Calculated properties

Pb3Zr2TiO9 in Amm2, -4.5% biaxial strain in the (100) plane, other dimensions held by r2SCAN meta-GGA (remark: doubtful) => hole mass (harmonic mean over directions) 0.599 m_e
ordered HfS0.6Se1.4 in Cm by optB86b-vdW => hole mass (harmonic mean over directions) 0.319 m_e